Computed values

When the silicon–vacancy complex (Si_{Hf}–Va_{O}) in ferroelectric orthorhombic hafnium dioxide (charge +1, spin 1/2, on the O site with 4 Hf at a mean 2.18 Å, about C1 symmetry, nucleus: Hf with 6 O at 2.03 to 2.23 Å, 3.48 Å from the atom with the most spin) is calculated with HSE06 (remark: hardly checked against measurements for such a metal; the electron may be partly the host's own; the orbital term is left out, and may be large; the isotropic part lacks core polarization), the principal ¹⁷⁷Hf hyperfine value (smallest in size) is 90.3 MHz, the principal ¹⁷⁷Hf hyperfine value (middle in size) is 96.3 MHz and the principal ¹⁷⁷Hf hyperfine value (largest in size) is 127 MHz. We ran HSE06 on the aluminum–aluminum complex (Al_{Hf}–Al_{Zr}) in ordered Hf0.5Zr0.5O2 (Pc) (polar orthorhombic phase, Hf and Zr in alternate (001) planes, charge -1, spin 1/2, about C1 symmetry, nucleus: Hf with 7 O at 2.00 to 2.42 Å, 2.42 Å from the atom with the most spin) (remark: this charge is never the stable one; the isotropic part lacks core polarization) and found that its principal ¹⁷⁷Hf hyperfine value (smallest in size) is -10.3 MHz, its principal ¹⁷⁷Hf hyperfine value (middle in size) is -10.8 MHz and its principal ¹⁷⁷Hf hyperfine value (largest in size) is -11.7 MHz.